First-principles data

According to HSEsol, Zn₂AgPt₂ [P4/mbm] has a density of states within about 0.2 eV of the Fermi level of 0.219 states/eV per atom.
According to vdW-DF3-opt1, the Ga₂Pd₂ScY(11-20) surface [P-3m1] (4.4 Å slab) has a density of states within about 0.2 eV of the Fermi level of 0.756 states/eV per atom.
At the r²SCAN-L level, Pt₂MgSi₂ [C2/m] shows a density of states within about 0.2 eV of the Fermi level of 0.272 states/eV per atom.
At the DFT-r2SCAN level, the GaTi₂N MAX phase(10-10) surface (7.7 Å slab) shows a density of states within about 0.2 eV of the Fermi level of 0.720 states/eV per atom.
At the r²SCAN+SOC level, the (100) surface of Ir5Rh4 [I4/mmm] (12.1 Å film) shows a density of states within about 0.2 eV of the Fermi level of 1.199 states/eV per atom.
At the vdW-DF3-opt1 level, the Zn₄Au₃Rh₂(10-10) surface [P-3m1] (14.8 Å slab) shows a density of states within about 0.2 eV of the Fermi level of 0.351 states/eV per atom.
According to DFT-r2SCAN, the IrMo(110) surface [P4/mmm] (7.7 Å slab) has a density of states within about 0.2 eV of the Fermi level of 0.961 states/eV per atom.
At the DFT-HSE06 level, the CuMgCa(100) surface [Pbcm] (5.7 Å slab) shows a density of states within about 0.2 eV of the Fermi level of 0.516 states/eV per atom.
At the DFT-r2SCAN level, a (110) thin film of CuHfSc₂ (approximately 9 Å thick, indexed in the ordered unit cell, with Ag on the outermost Cu sites) shows a density of states within about 0.2 eV of the Fermi level of 1.127 states/eV per atom.
At the DFT-r2SCAN level, the (11-20) surface of Mo2GaB [P63/mmc] (6.2 Å film) shows a density of states within about 0.2 eV of the Fermi level of 0.781 states/eV per atom.
At the r²SCAN+D3(BJ)-ATM+SOC level, the Sc₅Sb₄S(001) surface [I4/mmm] (14.2 Å slab) shows a density of states within about 0.2 eV of the Fermi level of 0.256 states/eV per atom.
According to rev-vdW-DF2, a (100) thin film of PdYBC (approximately 9 Å thick, indexed in the ordered unit cell, with Pt on the outermost Pd sites) has a density of states within about 0.2 eV of the Fermi level of 0.267 states/eV per atom.
According to DFT-PBEsol, a (100) thin film of La₃GeN (approximately 10 Å thick, indexed in the ordered unit cell, with Lu on the outermost La sites) has a density of states within about 0.2 eV of the Fermi level of 0.645 states/eV per atom.
At the DFT-PBEsol level, the (110) surface of TaNb2Mo3 [P4/mmm] (4.5 Å film) shows a density of states within about 0.2 eV of the Fermi level of 1.299 states/eV per atom.
According to BEEF-vdW, NiFe₄ [R-3m] has a density of states within about 0.2 eV of the Fermi level of 1.081 states/eV per atom, a spin polarisation near the Fermi level of -72.09 % and a largest spin moment on one atom of 2.609 μB.
At the HSE12s level, a (100) thin film of CuWTi (~8 Å thick, indexed on the ordered crystal's axes) shows a density of states within about 0.2 eV of the Fermi level of 0.726 states/eV per atom.
At the DFT-PBEsol level, the Mn₃LaGe₂(10-10) surface [P6₃/mmc] (7.0 Å slab) (remark: doubtful) shows a density of states within about 0.2 eV of the Fermi level of 0.715 states/eV per atom, a spin polarisation near the Fermi level of -1.62 % and a largest spin moment on one atom of 1.973 μB.
At the DFT-HSE06 level, the Co₄Fe(10-11) surface [P-3m1] (8.5 Å slab) shows a density of states within about 0.2 eV of the Fermi level of 0.246 states/eV per atom, a spin polarisation near the Fermi level of -8.16 % and a largest spin moment on one atom of 3.169 μB.
According to DFT-HSE06, the (110) surface of K3Sb2 [C2/c] (19.3 Å film) has a density of states within about 0.2 eV of the Fermi level of 0.430 states/eV per atom.
At the DFT (LDA) level, the orthorhombic copper germanium selenide(010) surface (5.8 Å slab) shows a density of states within about 0.2 eV of the Fermi level of 0.255 states/eV per atom.
At the OFR2 level, the (100) surface of SrAg2GaGe [I4mm] (9.0 Å film) shows a density of states within about 0.2 eV of the Fermi level of 0.371 states/eV per atom.
According to DFT-r2SCAN, the PdYMg₂(001) surface [Cmcm] (16.5 Å slab) has a density of states within about 0.2 eV of the Fermi level of 0.471 states/eV per atom.
At the HSEsol+SOC level, GaMg₄Ba₅ [P4/mmm] (remark: doubtful) shows a density of states within about 0.2 eV of the Fermi level of 0.647 states/eV per atom.
At the DFT-PBEsol level, Zr₂Ge [I4/mmm] shows a density of states within about 0.2 eV of the Fermi level of 0.553 states/eV per atom, a shear modulus (Hill average) of 64.46 GPa, a Young's modulus (Hill average) of 165.7 GPa, an elastic constant C11 of 176.8 GPa, an elastic constant C12 of 132.2 GPa and an elastic constant C13 of 66.75 GPa.
According to DFT-r2SCAN, the Zn₄Ag₃Co(110) surface [P4/mmm] (8.0 Å slab) has a density of states within about 0.2 eV of the Fermi level of 0.323 states/eV per atom and a largest spin moment on one atom of 1.775 μB.
According to r²SCAN+SOC, the MoTiC(110) surface [I4₁md] (6.0 Å slab) has a density of states within about 0.2 eV of the Fermi level of 0.539 states/eV per atom.
At the DFT-r2SCAN level, SnTiSSe₃ [Pm] shows a density of states within about 0.2 eV of the Fermi level of 0.223 states/eV per atom.
According to DFT (LDA), the Ni₇HfAs₂(100) surface [I4/mmm] (5.6 Å slab) has a density of states within about 0.2 eV of the Fermi level of 0.718 states/eV per atom.
At the DFT-r2SCAN level, the GaPtLa₂(100) surface [P2₁/m] (5.7 Å slab) shows a density of states within about 0.2 eV of the Fermi level of 0.955 states/eV per atom.
At the DFT-r2SCAN level, the (11-20) surface of RhCo3Ni2 [P3m1] (3.8 Å film) shows a density of states within about 0.2 eV of the Fermi level of 0.911 states/eV per atom, a spin polarisation near the Fermi level of -61.32 % and a largest spin moment on one atom of 2.174 μB.
At the DFT-HSE06 level, Y3MnAl3Si2 [P-62m] (remark: not the ground state) shows a density of states within about 0.2 eV of the Fermi level of 0.318 states/eV per atom, a spin polarisation near the Fermi level of 8.64 % and a largest spin moment on one atom of 3.620 μB.
According to HSEsol, the Ag₄Pd₃(100) surface [Immm] (7.0 Å slab) has a density of states within about 0.2 eV of the Fermi level of 0.281 states/eV per atom.